Computed values

ABC-type thermal ALD of TiSi2 (A = Ti(C6H6)2, B = SiCl4, C = H2) on the Si-terminated C54-TiSi2(111) surface (doses: 10 Pa for 2 s then 100 Pa for 10 s then 100 Pa for 10 s, with 5 s purges) was studied in a mean-field microkinetic model on RPBE//rev-vdW-DF2 (worse than guessing on published processes) (remark: this model missed its lab check; the model has no sink for the precursor's carbon, so any that stays limits growth; saturation is unsure, as dense layers rebuild the surface; no growth of TiSi2; that may be false, as this functional puts deposition too far uphill), where its net Si growth per cycle (100 °C) equals 0.00 atoms/nm², its net Ti growth per cycle (100 °C) equals 0.00 atoms/nm², its net Si growth per cycle (200 °C) equals 0.00 atoms/nm², its net Ti growth per cycle (200 °C) equals 0.00 atoms/nm², its net Si growth per cycle (300 °C) equals 0.00 atoms/nm² and its net Ti growth per cycle (300 °C) equals 0.00 atoms/nm². Within a mean-field microkinetic model on optB88-vdW//rev-vdW-DF2 (worse than guessing on published processes), thermal ALD of WSi2 on Si-terminated tetragonal WSi2(112) from W(CH3)6, then SiH2Cl2 (doses: 10 Pa for 2 s then 100 Pa for 10 s, with 5 s purges) (remark: this model missed its lab check; growth from the precursor alone may be false; the model has no sink for the precursor's carbon, so any that stays limits growth; some by-products' volatility is assumed; saturation is unsure, as dense layers rebuild the surface; no growth of WSi2, with solid SiC favoured; that may be false, as this functional puts deposition too far uphill) is found to have a net Si growth per cycle (100 °C) of 0.00 atoms/nm² and a net W growth per cycle (100 °C) of 0.00 atoms/nm².